DFT results

crystal; space group; functional; magnetic moment per atom [μB/atom]
Mn3TiN3; P4/mmm; DFT (r2SCAN); 0.41
TcAs3; Pnma; hybrid DFT (HSE06); 0.00
Ba₃HfSe₅; C2/m; DFT (r2SCAN); 0.00
CaMgRh2O5; C2/m; DFT (r2SCAN); 0.00